Within MACE-MPA-0 (machine-learned potential), a neutral Ni vacancy (site 1 of 3) in monoclinic Ti4IrNi3Si4 in Pm (24-atom host supercell, chemical potentials taken from the elemental phases) is found to have a formation energy of 2.21 eV.

Within PET-OMat-S (machine-learned potential), a neutral Zr vacancy in zircon-type ZrSiO4 (36-atom host supercell, chemical potentials taken from the elemental phases) is found to have a formation energy of 17.62 eV.